DFT results

Pt3AlMo4 (Amm2) by DFT-PBEsol → density of states within about 0.2 eV of the Fermi energy 0.617 states/eV per atom, GH 104.1 GPa, VRH Young's modulus 276.5 GPa, Poisson's ratio νH in the Hill approximation 0.328, speed of sound (longitudinal, polycrystalline) 5.415 km/s, aggregate shear-wave velocity VS 2.741 km/s
VW2Si2Ge (Cmmm), on the lattice of Ti2VSi2Ge by DFT-PBEsol → density of states within about 0.2 eV of the Fermi energy 0.662 states/eV per atom, free-carrier plasma energy averaged over all directions 6.671 eV, direction-averaged ρλ 6.997 10⁻¹⁶ Ω m²
Rh (P63/mmc) by r2SCAN-L → density of states within about 0.2 eV of the Fermi energy 1.551 states/eV per atom, energy relative to fcc 19.45 meV atom⁻¹
Cu2Pd3W (P4/mmm) by r2SCAN+SOC → density of states within about 0.2 eV of the Fermi energy 0.548 states/eV per atom
Ta3GeC (Cmcm) by DFT-PBEsol → density of states within about 0.2 eV of the Fermi energy 0.386 states/eV per atom, GH 120.7 GPa, VRH Young's modulus 310.8 GPa, Poisson's ratio νH in the Hill approximation 0.288, speed of sound (longitudinal, polycrystalline) 5.277 km/s, aggregate shear-wave velocity VS 2.880 km/s
rock-salt TaC, -1% biaxial strain in the (110) plane by DFT-PBEsol → density of states within about 0.2 eV of the Fermi energy 0.304 states/eV per atom, mean magnitude of the group velocity on the Fermi surface 9.649 10⁵ m/s, strain energy per atom 4.534 meV atom⁻¹, avg. in-plane stress (+ = tension) -6.963 GPa
ZnAgCuPt (P4mm) by vdW-DF3-opt2 → density of states within about 0.2 eV of the Fermi energy 0.277 states/eV per atom, mean magnitude of the group velocity on the Fermi surface 9.095 10⁵ m/s
SrMgAgZn (R3m) by DFT-PBEsol → density of states within about 0.2 eV of the Fermi energy 0.540 states/eV per atom, mean magnitude of the group velocity on the Fermi surface 6.402 10⁵ m/s, GH 17.67 GPa, VRH Young's modulus 45.59 GPa, C11 82.85 GPa, C12 35.74 GPa
AgSbSe (C2/m) by WC → density of states within about 0.2 eV of the Fermi energy 0.207 states/eV per atom
AgRu7 (P4/mmm), on the lattice of AgCu7 by DFT-HSE06 → density of states within about 0.2 eV of the Fermi energy 0.677 states/eV per atom
TlLa7 (Fm-3m) by WC → density of states within about 0.2 eV of the Fermi energy 1.405 states/eV per atom
Ag2BC2 (I4/mmm), on the lattice of Mg2BC2 by HSE12 → density of states within about 0.2 eV of the Fermi energy 0.291 states/eV per atom
Ag3ZnBa (I4mm) by DFT-r2SCAN → density of states within about 0.2 eV of the Fermi energy 0.383 states/eV per atom
Ta2Pd (P4/nmm) by HSEsol+SOC → density of states within about 0.2 eV of the Fermi energy 0.644 states/eV per atom
PtAg2BaSi (I4mm) by DFT-HSE06 → density of states within about 0.2 eV of the Fermi energy 0.401 states/eV per atom
LaY2Ga (P4/mmm) by WC → density of states within about 0.2 eV of the Fermi energy 1.018 states/eV per atom, mean magnitude of the group velocity on the Fermi surface 2.947 10⁵ m/s
SrCaCdGa (F-43m) by OFR2 → density of states within about 0.2 eV of the Fermi energy 0.590 states/eV per atom, mean magnitude of the group velocity on the Fermi surface 6.323 10⁵ m/s
Zr2NS (P63/mmc) by DFT-HSE06 → density of states within about 0.2 eV of the Fermi energy 0.337 states/eV per atom
Pt3Te5Se (R3) by rVV10 (remark: doubtful) → density of states within about 0.2 eV of the Fermi energy 0.445 states/eV per atom
YGeS (P4/nmm) by DFT-r2SCAN → density of states within about 0.2 eV of the Fermi energy 0.320 states/eV per atom, GH 56.28 GPa, VRH Young's modulus 138.8 GPa, C11 186.3 GPa, C12 51.16 GPa, C13 38.41 GPa
CuAsS (P-3m1), -2.4% biaxial strain in the (10-10) plane by DFT (LDA) → density of states within about 0.2 eV of the Fermi energy 0.244 states/eV per atom, strain energy per atom 8.037 meV atom⁻¹, avg. in-plane stress (+ = tension) -3.137 GPa
AlTa4 (I4/m) by DFT-r2SCAN → density of states within about 0.2 eV of the Fermi energy 0.685 states/eV per atom, free-carrier plasma energy averaged over all directions 3.527 eV, ab-plane unscreened plasma frequency 3.248 eV, Drude ħω_p (c-axis component) 4.027 eV, direction-averaged ρλ 16.45 10⁻¹⁶ Ω m², basal-plane ρλ 19.10 10⁻¹⁶ Ω m²
PtLa2 (I4/mcm) by vdW-DF-cx → density of states within about 0.2 eV of the Fermi energy 1.172 states/eV per atom
RuNb2 (I4/mmm) by DFT-PBEsol → density of states within about 0.2 eV of the Fermi energy 0.927 states/eV per atom, mean magnitude of the group velocity on the Fermi surface 4.092 10⁵ m/s, GH 60.47 GPa, VRH Young's modulus 166.9 GPa, C11 299.8 GPa, C12 244.7 GPa